Simulation summary

| compound | case | functional | remark | final length of the Al-O bond formed in the reaction [angstrom] |
|---|---|---|---|---|
| α-cristobalite SiO2(101) with 4.9 single silanols per nm² | reaction Sn-O-H* + AlMe3 → Sn-O-AlMe2* + CH4 (next cycle's ligand exchange; following O-H* + SnCl4 → O-SnCl3* + HCl and then O-SnCl3* + H2O → O-SnCl2(OH)* + HCl and then O-SnCl2(OH)* + H2O → O-SnCl(OH)2* + HCl and then O-SnCl(OH)2* + H2O → O-Sn(OH)3* + HCl; the grafted Sn is bonded to one O and one OH of the surface), 1.63 nm² cell | r2SCAN+rVV10 | the starting surface has a lower form | 1.82 |